First-principles data

Task: estimate the HSE06 result for In4AuAg2 [C2/m] (at the lattice parameters of Pd2AuIn4).
Answer: N(E) within ~0.2 eV of E_F 0.294 states/eV per atom

Q: What does rVV10 give for C6H11NS5 [P1]?
A: The V/N is 11.6 Å³/atom.

Q: What does r2SCAN give for RbLaSe2 [R-3m] (on the lattice of RbLaS2)?
A: The bulk modulus K is 55 GPa.

Task: estimate the r2SCAN result for Y4SiGeTe2 [P2/m].
Answer: lattice parameter a 7.343 angstrom, lattice constant b 4.239 angstrom, cell parameter along the c axis 7.520 angstrom, theoretical density 5.338 g cm⁻³ and average nearest-neighbor distance 2.962 angstrom

Q: What does HSE06 give for ordered Cd0.5Mg0.375Zn0.125S0.25Te0.75 [Cm] (+3% shear, axes [010] and [100])?
A: The calculated minimum direct band gap is 1.767 eV.

Q: What does LDA give for C8H24In2N2 [P21/c]?
A: The V/N is 8.4 Å³/atom.

Q: What does MACE-MPA-0 (machine-learned potential) give for Ta5Hf2 [I4/mmm]?
A: The minimum optical phonon frequency ω_min at the Γ point (imaginary modes negative) is 46.53 cm⁻¹.

Task: estimate the PBEsol result for Cu3O2 [R-3m].
Answer: C13 37.76 GPa, C33 77.03 GPa, C44 10.08 GPa, largest on-site spin moment 0.111 Bohr magnetons, Poisson's ratio ν_H in the Hill approximation 0.410 and longitudinal sound speed in the polycrystalline material 3.397 km s⁻¹